Calculated properties

With r2SCAN+rVV10, we obtain for a shorted capacitor of wurtzite Al0.67Sc0.33N (0001) between Ti-ended TiN(111) electrodes (8 cation planes thick, ordered alloy with zigzag chains of the rarer cation, rock-salt TiN strained to fit the film, abrupt single-domain model, polarized from bottom to top, with one added H atom in the top electrode, one per 55 Å², neutral cell) (remark: not checked against measurements; the electrode is strained by up to 5.6%) a distance from the added H to the nearest Ti (after relaxation) of 1.69 Å and a distance from the added H to the nearest N (after relaxation) of 1.89 Å.